Simulation summary

According to rev-vdW-DF2, a bilayer of SnSSe (S-Sn-Se from the bottom) on SnSSe (Se-Sn-S from the bottom) in AcB BaC stacking (sites labeled bottom to top, uppercase for anions and lowercase for cations) (remark: not checked against measurements; sensitive to the choice of valence shells) has an energy above the AcB CbA stacking of 70.83 meV per unit cell and a distance from the top atomic plane of the lower layer to the bottom atomic plane of the upper layer of 3.663 Å.

At the HSE06-D3(BJ) on r²SCAN+rVV10 geometries level, a bilayer of PtSSe (S-Pt-Se from the bottom) on PtSSe (Se-Pt-S from the bottom) midway between AcB CbA and AcB AcB stacking (sites labeled bottom to top, uppercase for anions and lowercase for cations) (remark: not checked against measurements; sensitive to the layer spacing, which this method didn't relax) shows an energy above the AcB CbA stacking of 2.65 meV per unit cell.